Cs2RbTlCu4Ge4Se12 in P4cc, temperature: 300; Boltzmann equation in r²SCAN; mean phonon Γ/ω (r2SCAN, 300 K) 6.1 %; off-diagonal share of κ_lat at 300 K with the r2SCAN meta-GGA 57 %
NiPt2Se3 in P42/mbc, temperature: 300; Boltzmann equation in r²SCAN; mean phonon Γ/ω (r2SCAN, 300 K) 0.6 %
Cd3(AsO4)2 in P21/c, temperature: 300; Boltzmann equation in r²SCAN; mean phonon Γ/ω (r2SCAN, 300 K) 5.4 %; off-diagonal share of κ_lat at 300 K with the r2SCAN meta-GGA 47 %
Ru4Os5Ga3Al3Si9 in P-1, temperature: 300; Boltzmann equation in r²SCAN; mean phonon Γ/ω (r2SCAN, 300 K) 1.1 %; off-diagonal share of the lattice thermal conductivity at 300 K from r2SCAN Boltzmann transport 9.14 %
BiTa3S6 in R-3c, #167, temperature: 300; Boltzmann equation in r²SCAN; mean phonon Γ/ω (r2SCAN, 300 K) 0.6 %; off-diagonal share of the lattice thermal conductivity at 300 K from r2SCAN Boltzmann transport 1.62 %
SiO2 in P2_1, #4, temperature: 300; Boltzmann equation in r²SCAN; mean phonon Γ/ω (r2SCAN, 300 K) 10.0 %
Cu5MgGe2O8 in C2/m, #12, temperature: 300; Boltzmann equation in r²SCAN; mean phonon Γ/ω (r2SCAN, 300 K) 1.2 %; off-diagonal share of the lattice thermal conductivity at 300 K from r2SCAN Boltzmann transport 2.00 %
Na2CuAl3Se6 in C2/c, #15, temperature: 300; Boltzmann equation in r²SCAN; mean phonon Γ/ω (r2SCAN, 300 K) 11.1 %
Nd2BeO4 in Pna21, temperature: 300; Boltzmann equation in r²SCAN; mean phonon Γ/ω (r2SCAN, 300 K) 5.5 %; off-diagonal share of the lattice thermal conductivity at 300 K from r2SCAN Boltzmann transport 62.00 %